{"compound": "Al₅Y₃O₁₂ garnet", "system": "cerium atom occupying an aluminum lattice site (CeAl), Wyckoff 16a, coordination shell 6 × O, mean distance 1.92 Å, μ − μ(element) = 0 eV for Ce and 0 eV for Al", "method": "r2SCAN with HSE06 band edges", "remark": "not converged with the cell's size; not checked against measurements", "defect formation energy at the valence band maximum (q = +1) [eV]": -2.41, "defect formation energy at the valence band maximum (q = 0) [eV]": 1.57, "defect formation energy at the valence band maximum (q = -1) [eV]": 8.03, "formation energy with the Fermi level at midgap [eV]": 0.72}
{"compound": "CaF₂ (calcium fluoride)", "space_group": "Fm3̄m", "system": "interstitial chlorine atom (Clᵢ), best-case growth conditions for incorporation, μ_Cl = -1.2 eV with the elemental standard state as zero", "method": "r2SCAN with HSE06 band edges", "remark": "a lower state may be missing; the guest may have taken a host atom's site; an unsure finite-size correction; not checked against measurements", "defect formation energy at the valence band maximum (q = +3) [eV]": -0.07}
{"compound": "luzonite AlGa₃As₄", "system": "titanium atom occupying an aluminum lattice site (TiAl), ordered phase of the alloy, optimal growth conditions for incorporation, chemical potentials of -2.13 eV (Ti) and -1.25 eV (Al) relative to their elemental references", "method": "r2SCAN with HSE06 band edges", "remark": "the defect may not keep this charge in a larger cell; not checked against measurements", "defect formation energy at the valence band maximum (q = -2) [eV]": 5.56}
{"compound": "1T-HfS2", "space_group": "P-3m1", "system": "interstitial Ti, in the growth that favours it most, with chemical potentials relative to the elements of -1.56 eV for Ti", "method": "r2SCAN+rVV10 with HSE06 band edges", "remark": "a lower state may be missing; not converged with the cell's size; the guest may have taken a host atom's site; not checked against measurements", "defect formation energy at the valence band maximum (q = +4) [eV]": -4.28}